Computed values

At the RPBE//rev-vdW-DF2 level, AlClF₂(ads) on IrAl(110) with Al/Ir termination (remark: the same calculation in rev-vdW-DF2 missed its lab check on binding energies) shows a Gibbs adsorption energy within the harmonic approximation at 200 °C and 10 Pa of -0.13 eV, a Gibbs adsorption energy within the harmonic approximation at 300 °C and 10 Pa of 0.14 eV and a Gibbs adsorption energy within the harmonic approximation at 400 °C and 10 Pa of 0.40 eV.

At the optB88-vdW//rev-vdW-DF2 level, SiF₃CH₃ adsorbed on δ-Ni₂Si(100) (b < a < c setting) with Ni termination (remark: the same calculation in rev-vdW-DF2 missed its lab check on binding energies) shows a Gibbs adsorption energy within the harmonic approximation at 200 °C and 10 Pa of 0.66 eV, a Gibbs adsorption energy within the harmonic approximation at 300 °C and 10 Pa of 0.89 eV and a Gibbs adsorption energy within the harmonic approximation at 400 °C and 10 Pa of 1.11 eV.

At the optB88-vdW//rev-vdW-DF2 level, chd adsorbed on Si/Ti-terminated C54-TiSi2(131) (axes a < b < c) (chd: 1,3-cyclohexadiene) (remark: the same calculation in rev-vdW-DF2 missed its lab check on binding energies) shows a Gibbs adsorption energy within the harmonic approximation at 200 °C and 10 Pa of -0.44 eV, a Gibbs adsorption energy within the harmonic approximation at 300 °C and 10 Pa of -0.16 eV and a Gibbs adsorption energy within the harmonic approximation at 400 °C and 10 Pa of 0.11 eV.

According to rev-vdW-DF2, the CHCCCH/Ru(101̄5) adsorption system (remark: this method missed its lab check on binding energies) has a Gibbs adsorption energy within the harmonic approximation at 200 °C and 10 Pa of -3.64 eV, a Gibbs adsorption energy within the harmonic approximation at 300 °C and 10 Pa of -3.36 eV and a Gibbs adsorption energy within the harmonic approximation at 400 °C and 10 Pa of -3.08 eV.

At the rev-vdW-DF2 level, Al(CH₃)I₂ adsorbed on the Al-terminated (110) surface of γ-TiAl (remark: this method missed its lab check on binding energies; some starts fell apart, so it may be short-lived) shows a Gibbs adsorption energy within the harmonic approximation at 200 °C and 10 Pa of -0.54 eV, a Gibbs adsorption energy within the harmonic approximation at 300 °C and 10 Pa of -0.27 eV and a Gibbs adsorption energy within the harmonic approximation at 400 °C and 10 Pa of 0.00 eV.

According to RPBE//rev-vdW-DF2, the C(CH₂CH₃)CH₂CH₂CHCHCH ring adsorbed on Mo(321) (remark: the same calculation in rev-vdW-DF2 missed its lab check on binding energies) has a Gibbs adsorption energy within the harmonic approximation at 200 °C and 10 Pa of 0.22 eV, a Gibbs adsorption energy within the harmonic approximation at 300 °C and 10 Pa of 0.52 eV and a Gibbs adsorption energy within the harmonic approximation at 400 °C and 10 Pa of 0.82 eV.

At the r²SCAN+rVV10//rev-vdW-DF2 level, the NO/Co(0001) adsorption system (remark: the same calculation in rev-vdW-DF2 missed its lab check on binding energies) shows a Gibbs adsorption energy within the harmonic approximation at 200 °C and 10 Pa of -1.16 eV, a Gibbs adsorption energy within the harmonic approximation at 300 °C and 10 Pa of -0.92 eV and a Gibbs adsorption energy within the harmonic approximation at 400 °C and 10 Pa of -0.67 eV.

According to RPBE//rev-vdW-DF2, NH₃ adspecies on the Si termination of Mo₅Si₃(110) (remark: the same calculation in rev-vdW-DF2 missed its lab check on binding energies) has a Gibbs adsorption energy within the harmonic approximation at 200 °C and 10 Pa of 0.71 eV, a Gibbs adsorption energy within the harmonic approximation at 300 °C and 10 Pa of 0.93 eV and a Gibbs adsorption energy within the harmonic approximation at 400 °C and 10 Pa of 1.15 eV.

At the RPBE//rev-vdW-DF2 level, NiI2 adsorbed on Ni(111) (remark: the same calculation in rev-vdW-DF2 missed its lab check on binding energies) shows a Gibbs adsorption energy within the harmonic approximation at 200 °C and 10 Pa of -1.15 eV, a Gibbs adsorption energy within the harmonic approximation at 300 °C and 10 Pa of -0.88 eV and a Gibbs adsorption energy within the harmonic approximation at 400 °C and 10 Pa of -0.61 eV.

According to rev-vdW-DF2, RhCp(CO)2 adsorbed on Si-terminated MnP-type RhSi(011) (axes b < a < c) (remark: this method missed its lab check on binding energies; some starts fell apart, so it may be short-lived) has a Gibbs adsorption energy within the harmonic approximation at 200 °C and 10 Pa of -0.54 eV, a Gibbs adsorption energy within the harmonic approximation at 300 °C and 10 Pa of -0.25 eV and a Gibbs adsorption energy within the harmonic approximation at 400 °C and 10 Pa of 0.04 eV.

At the r²SCAN+rVV10//rev-vdW-DF2 level, HiPr-amd adsorbed on Si-terminated CoSi2(111) (HiPr-amd: N,N'-diisopropylacetamidine) (remark: the same calculation in rev-vdW-DF2 missed its lab check on binding energies) shows a Gibbs adsorption energy within the harmonic approximation at 200 °C and 10 Pa of -0.23 eV, a Gibbs adsorption energy within the harmonic approximation at 300 °C and 10 Pa of 0.07 eV and a Gibbs adsorption energy within the harmonic approximation at 400 °C and 10 Pa of 0.37 eV.

According to rev-vdW-DF2, the C₂H₂/Cu(111) adsorption system (remark: this method missed its lab check on binding energies) has a Gibbs adsorption energy within the harmonic approximation at 200 °C and 10 Pa of -0.25 eV, a Gibbs adsorption energy within the harmonic approximation at 300 °C and 10 Pa of 0.00 eV and a Gibbs adsorption energy within the harmonic approximation at 400 °C and 10 Pa of 0.25 eV.